With an optimally tuned hybrid (PBE-based), we obtain for SrCu2GeS4 in I-42m, #121 a spread of the Wannier function that it's tuned on of 0.65 Å².